At the DFT-r2SCAN level, hexagonal niobium diboride (under biaxial strain of -0.8% in the (10-10) plane) shows a density of electronic states g(E) within roughly 0.2 eV on either side of the Fermi level of 0.322 states/eV per atom, a Fermi velocity averaged over the Fermi surface of 8.671 10⁵ m/s, a strain energy of 2.392 meV atom⁻¹ and a ⟨σ_∥⟩ (tension positive) of -5.267 GPa. According to DFT-r2SCAN, monoclinic SrPbC4N4S4 in C2 has an average volume per atom of 19 Å³ per atom.